Simulation summary

r²SCAN gives GeSnC in I4₁md a density of states within about 0.2 eV of the Fermi energy of 0.298 states/eV per atom.
PET-OMat-S (machine-learned potential) predicts that Pd₂Ni₂Al in I4/mmm has a bulk modulus of 167 GPa.
r²SCAN gives MnCu4Hg5 in P4/mmm a unit cell dimension a of 3.139 Å, a c-axis lattice parameter of 16.97 Å, a ρ of 13.03 g/cm3, an average nearest-neighbor distance ⟨dNN⟩ of 2.781 Å, a minimum first-shell distance around Hg of 2.764 Å and a maximum distance from Hg to its first-shell neighbors of 3.700 Å.
PBEsol predicts that a sheet of Ge2SeTe (-0.75% biaxial strain in its plane) (remark: doubtful) has an EA of 3.57 eV.
r²SCAN gives KSc₂Cl₆ in P3̄1m (on the lattice of KSc2Br6) a density of states within about 0.2 eV of the Fermi energy of 1.333 states/eV per atom.
HSE06 gives Y₄Hf₃Ti₃O₁₈ in Cm a calculated minimum vertical band gap of 4.164 eV and a hole effective mass mh* harmonically averaged over directions of 1.341 mₑ.
LDA gives PdNiCuSb in Pmmm (remark: without LO-TO splitting) a highest-frequency Γ mode without LO–TO splitting of 225 1/cm.
HSE06+D3 predicts that He in P63/mmc (remark: doubtful: two programs disagree under rVV10) has a mean atomic volume of 13.3 Å³/atom.
r²SCAN+rVV10 predicts that Ge₃Bi₂Te₆ in R3̄m (+1.8% shear strain between [1-100] and [0001]) (remark: doubtful) has a hole effective mass mh* harmonically averaged over directions of 0.113 mₑ.
GLLB-SC gives TlHBr₂ in I4/mcm an electron band mass of 0.36 mₑ.
LDA gives BaAg2HfTeS2Se in P1 (remark: doubtful: it includes the strain energy of another functional's geometry) a ΔHf of -1.00 eV/atom.
PET-OMat-S (machine-learned potential) gives Sc6CoNi in Cmmm a relative energy E_rel (reference: I4/mmm ordering) of -1.850 meV/atom.